Computed values

optB88-vdW run on V2MoIr (Fm-3m), Pt substituting for Ir, 1 in 8 finished: density of states within about 0.4 eV of the Fermi level = 1.259 states/eV per atom